| formula | case | method | remark | surface energy σ (mean of both faces) [J m⁻²] | relative energy with the bulk monoclinic (P21/c) phase set to zero [meV per cation] | ΔE per added surface charge pair vs. the bare slab (ΔE < 0 is favorable) [eV] | vacuum level on the side the polarization points toward minus that on the opposite side [eV] |
|---|---|---|---|---|---|---|---|
| free-standing (101) slab of polar orthorhombic (Pca21) HfO2 with 4 cation layers | c as the polar axis, 1×2 slab, 1 O²⁻ removed from the negative side and placed on the positive side in each 73 Å² cell | PBEsol on r²SCAN+rVV10 geometries | not checked against measurements; it may have no barrier to the lower form; only metastable | 1.74 | 1050.4 | -0.580 | 0.00 |